Computed values

formula  symmetry  system  method  DOS near E_F (about ±0.2 eV) [states/eV per atom]
Ta2Au  I4/mcm  with the lattice vectors of Zr2Au  HSE06  0.711
InSc3Ag2  P4/mmm  -  OFR2  0.764
ScCoNiB2  I-4m2  with the lattice vectors of YCoNiB2  HSE06  0.271
NbZn6Sn  P4/mmm  -  rMS-RPBEl  0.389